compound & system & method & proportion of the band due to the named motion [%] \\
\hline
α-cristobalite SiO2(101) with 4.9 single silanols per nm² & band of the bend of OH bonded to Si (mixed with the bend of OH bonded to Ge; the higher in wavenumber of 2 such; one mode per cell) at the reacting site before the step Ge-O-H* + HfCl4 → Ge-O-HfCl3* + HCl (earlier: GeCl4 binds at O-H and loses Cl as HCl, then H2O replaces the grafted group's Cl with OH, releasing HCl (three times)), 1.6 nm² cell & r²SCAN+rVV10 & 54 \\